## silver zinc aluminum selenide AgZn2AlSe4 [I-42m, tetragonal], Vac(Al) center, in the growth that favours it most
r2SCAN with HSE06 band edges results
remark: further charges may be stable
formation energy at the VBM for charge state +1: 1.54 eV
formation energy at the VBM for charge state 0: 2.08 eV
formation energy at the VBM for charge state -1: 2.86 eV
formation energy at the VBM for charge state -2: 4.15 eV
formation energy at the VBM for charge state -3: 5.99 eV

## neptunium triiodide [Cmcm, orthorhombic]
r2SCAN+rVV10 results
geometric thickness of one layer (without vdW radii): 4.88 angstrom
repeat distance per layer in the bulk: 7.03 angstrom
shortest distance between atoms in adjacent layers: 4.24 angstrom

## M-yttrium tantalate [C2/c, monoclinic], Y(Ta) center
r2SCAN with HSE06 band edges results
remark: further charges may be stable
spectral width of the emission at T = 300 K (e⁻ capture, initial q = -1): 0.64 eV

## grossite calcium dialuminate, La(Ca) center, in the growth that favours it most
r2SCAN with HSE06 band edges results
remark: further charges may be stable
formation energy at the VBM for charge state +1: -3.96 eV

## α-Al2O3 [R-3c], La on Al's site next to interstitial Cu
PBE0 results
remark: the host may rearrange around La_Al–Cu_i(-1); the host may rearrange around Cu_i(-1)
complex binding energy ((La(Al)–Cu(i))^{-} from La(Al)^{0} + Cu(i)^{-}, > 0 is attractive): 0.75 eV

## hexagonal gallium nitride, nearest-neighbor F(N)–Zn(Ga) pair
HSE results
remark: shallow levels aren't counted
q_max (most positive stable charge): 1 e
lowest charge at which the defect is stable: -1 e

## mercury cadmium sulfide Hg3CdS4 [I-42m, tetragonal]
r2SCAN+rVV10 results
theoretical Eg: 0.19 eV

## Rb3GePSe7 [P-1, triclinic], Br(Se) center, site 2i at 0.47 0.48 0.7
r2SCAN+rVV10 with HSE06 band edges results
(0/−) defect level above the top of the valence band: 1.40 eV
(0/−) defect level below the bottom of the conduction band: 1.10 eV

## lanthanum molybdenum oxide La6MoO12 [R-3, rhombohedral], Vac(La) center, in the growth that favours it most
r2SCAN with HSE06 band edges results
remark: further charges may be stable
formation energy at the VBM for charge state +3: 1.31 eV
formation energy at the VBM for charge state +2: 2.05 eV
formation energy at the VBM for charge state +1: 3.47 eV
formation energy at the VBM for charge state 0: 4.70 eV
formation energy at the VBM for charge state -1: 6.25 eV
formation energy at the VBM for charge state -3: 9.27 eV

## (10-11)-oriented intermetallic Y4MgAg2Zn surface [R-3m, rhombohedral], outermost layer half a layer of Mg, subsurface Y
r²SCAN results
vacuum work function: 3.10 eV

## lanthanum bismuth oxide La3BiO6 [R-3, rhombohedral], neutral Vac(O) center, site 18f at 0.03 0.22 0.4, O-rich
r²SCAN results
formation energy of the unrelaxed defect: 5.76 eV
change in net magnetic moment: 0.0 μB

## (100)-oriented K2SrP4O12 surface [I-4, tetragonal], outermost layer O, subsurface half a layer of O, P, 3 O, P and O
r²SCAN results
energy of occupied surface states above the valence band maximum: 1.50 eV
directionally averaged tensile surface stress: -0.7 N/m

## MgGe2O5 [P-1, triclinic], Sb(Ge) center, site 1b at 0 0 0.5, in the growth that favours it most
r2SCAN with HSE06 band edges results
formation energy at the VBM for charge state +1: -2.59 eV
formation energy at the VBM for charge state -1: 5.70 eV

## HfO2 [Pca21], neutral O vacancy, site 4a at 0.23 0.96 0.75, O-rich
r²SCAN results
energy of formation: 6.58 eV

## Ag6W3O8(TeO3)4 [C2/c, monoclinic], F(O) center, site 8f at 0.08 0.12 0.95
r2SCAN with HSE06 band edges results
(+/−) defect level above the top of the valence band: 2.57 eV
(+/−) defect level below the bottom of the conduction band: 1.32 eV

## yttrium scandium nitride YScN2 [P4/mmm, tetragonal], (001)-oriented surface, outermost layer YN, subsurface ScN, from the bulk band edges
HSE results
EA: 1.98 eV

## strontium cobalt phosphide SrCoP [P4/nmm, tetragonal]
r2SCAN+rVV10 results
geometric thickness of one layer (without vdW radii): 5.24 angstrom
layer strain upon isolation from the bulk: -1.1 %
repeat distance per layer in the bulk: 8.93 angstrom
shortest distance between atoms in adjacent layers: 4.56 angstrom

## InTaS2 [P-6m2], (10-13) surface, ending in InS2 over Ta
r²SCAN results
vacuum work function: 4.99 eV

## LaTi0.25Pd0.75O3 [Pnma], random alloy
r2SCAN+U results
mean atomic volume: 13.1 Å³/atom

## 2H-silicon carbide [P63mc, hexagonal], P(Si) center
HSE results
remark: further charges may be stable
(+/0) defect level above the top of the valence band: 3.11 eV
(+/0) defect level below the bottom of the conduction band: 0.05 eV
expt.: SiC (4H, P63mc): defect level below the conduction band = 93 meV (for P, 300 K, donor, cubic site); SiC (phase not stated): defect level below the conduction band = 120 meV (for P, donor, cubic site)

## SrAgxCu1−xSF (x = 0.5) [P4/nmm, tetragonal], random solid solution
r²SCAN results
remark: The cell didn't keep the structure that is given, since its atoms moved up to 1.3 Å from their sites and the atoms of one kind of site moved 0.43 Å together, so its values are those of a distorted form
mean atomic volume: 18.5 Å³/atom

## russellite bismuth tungstate, O(i) center
HSE results
(2+/+) defect level above the top of the valence band: 0.69 eV
(2+/+) defect level below the bottom of the conduction band: 2.66 eV
(+/0) defect level above the top of the valence band: 1.16 eV
(+/0) defect level below the bottom of the conduction band: 2.19 eV
(0/2−) defect level above the top of the valence band: 1.80 eV
(0/2−) defect level below the bottom of the conduction band: 1.55 eV

## bismuth indium gallium sulfide BiIn2GaS6 [P21/m, monoclinic], (20-1)-oriented surface, outermost layer S, subsurface BiS
r2SCAN+rVV10 results
surface energy per unit area: 0.38 J/m^2

## (100)-oriented intermetallic NiRuGa2 surface [P4/mmm, tetragonal], outermost layer RuGa, subsurface NiGa
r²SCAN results
vacuum work function: 4.77 eV